rev-vdW-DF2 predicts that Nb in place of one Ni atom 1.4 Å below the Al-terminated NiAl(100) surface (remark: metastable, as a structure with a displaced host atom lies lower) has a Δz of Nb from the topmost clean-surface atoms (positive outward) of -1.01 Å, an off-site displacement of Nb of 0.35 Å, a shortest d(Nb–Al) of 2.58 Å, a shortest d(Nb–Ni) of 2.94 Å, a Bader effective charge of Nb of -0.79 e and a Δr$_{max}$ (host atoms) of 0.31 Å.